Compound	Space group	System	Functional	Remark	Result
Br2 Cl1 In1 Sr1(010) surface	No. 11	thickness t = 7.1 Å	HSE12+SOC	-	calculated lowest direct bandgap 4.421 eV
Hf8Al3GaS2	P1	-	DFT-PBEsol	doubtful: it relaxed to a cell whose proportions differ from the given one's by over 8%	volume 19 Å³/atom
H1 S1 Se1 V1	No. 6	-	vdW-DF2	doubtful	me* 1.21 mₑ
Pt4NiAg	P4/mmm	(101) surface, 10.7 Å film	HISS	-	calculated energy band gap 0.0 eV